[transition-state theory on ωB97M-V//r2SCAN+rVV10] SiOCH model surface of methylated a-SiO2 (2.8 Si-CH3/nm², 1.4 OH/nm²), reaction C-H* + RuO4 → C-(RuO4·H)* at a full inhibitor layer of butyltrihydroxysilane (bound by Si(nBu)(OH)3 → SiC4H11O3* + H*; 2.8 per nm²), lateral cell area 1.45 nm², under 10 Pa of gas (remark: not checked against measurements; an unconfirmed saddle; one patch of a glass that a learned potential made; the slab may have a lower form; with estimated vibrations): log10 of the net rate per site in s⁻¹, ignoring competing reactions (150 °C) = -11.3, log10 of the net rate per site in s⁻¹, ignoring competing reactions (250 °C) = -9.2, log10 of the net rate per site in s⁻¹, ignoring competing reactions (350 °C) = -7.7